First-principles data

bare monoclinic ZrO2(-111), surface Zr atom (bonded to 6 O, and to N of the adsorbate; 1.3 Å below the adsorbate-free surface's top heavy atom) beside intact adsorbed pyridine, coverage 0.75 per nm²; r²SCAN ΔSCF on r²SCAN+rVV10 geometries (remark: its lab check passed, but had no case like this; less sure for a transition metal in a compound); core-level Zr 3d5/2 binding-energy shift (relative to the substrate's own line): -0.01 eV; initial-state part of the Zr 3d5/2 shift (relative to the substrate's own line): -0.05 eV; final-state (screening) part of the Zr 3d5/2 shift (relative to the substrate's own line): 0.04 eV